Computed values

Task: estimate the MACE-MPA-0 (machine-learned potential) result for the (010) facet of RuTaTi₄ in C2/m (slab thickness = 4.5 Å).
Answer: surface energy per unit area 1.8 J/m^2

Q: What does BEEF-vdW give for the (10-10) facet of Ni₂Nb in P6₃/mmc (slab thickness = 8.2 Å) (remark: doubtful: it includes the strain energy of another functional's geometry)?
A: The surface energy per unit area is 2.4 J/m^2.

Q: What does PET-MAD-S 1.6+D3(BJ) (machine-learned potential) give for Fr2KYBr6 in Fm-3m?
A: The incompressibility is 14 GPa.

Q: What does PBEsol give for Y2ScIn2 in P4/mbm?
A: The minimum optical phonon frequency ω_min at the Γ point (imaginary modes negative) is 67.29 1/cm.

Task: estimate the PET-MAD-S 1.6 (machine-learned potential) result for a neutral Ba vacancy in BaAgSn in P4/nmm (24-atom cell, from the pure elements).
Answer: formation enthalpy 3.0 eV

Q: What does PBEsol give for Pb incorporated on the In sublattice in InPdZrLi in F-43m (1/8 substitution)?
A: The energy of substitution is 0.8 eV.

Q: What does PBEsol give for Nb incorporated on the W sublattice in Cr₂WV in P4/mmm (1/8 substitution)?
A: The electronic density of states near the Fermi level (within about 0.4 eV) is 0.640 states/eV per atom.

Q: What does PBEsol give for Ba₃AsPS₈ in P3m1?
A: The formation energy from the elements is -1.2 eV/atom.